Calculated properties

Bi1 O13 P3 Sr4 [P2₁/m, monoclinic]
functional: r²SCAN + SOC
VB spin splitting: 0.00 meV
VB spin-splitting coefficient α: 0.00 eV Å
energy separation of the spin-split conduction bands: 0.00 meV
spin-splitting parameter α of the conduction band: 0.00 eV Å